Formula & Symmetry & Functional & Excess enthalpy over a mechanical mixture of P3m1 PbHgS2 and P3m1 PbHgSe2 [meV per atom] \\
\hline
PbHgSeS & Pm, monoclinic & RPA@r²SCAN & 4.931 \\